First-principles data

At the GGA-PBEsol level, a sheet of GeSe shows an ionisation energy of 4.28 eV.
According to HSE06@PBE, a 2D form of HfZrSe4 (under an in-plane biaxial strain of +2%) has an ionisation energy of 6.10 eV.
According to LDA, a 2D form of BiAsSTe2 (remark: doubtful) has an ionisation energy of 5.30 eV.
At the HSE06@PBE level, a 2D form of TlGaS2 (under an in-plane biaxial strain of +1%) (remark: doubtful) shows an ionisation energy of 7.18 eV.
According to LDA, a 2D form of Al4TeSeS2 (remark: doubtful) has an ionisation energy of 5.46 eV.
According to GGA-PBEsol, a 2D form of WMoO6 (under an in-plane biaxial strain of -0.8%) (remark: doubtful) has an ionisation energy of 8.71 eV.
At the r²SCAN level, a 2D form of Sn2PtS4Se2 (under an in-plane biaxial strain of +0.8%) shows an ionisation energy of 6.63 eV.
At the GGA-PBEsol level, a sheet of HfS2 shows an ionisation energy of 6.29 eV.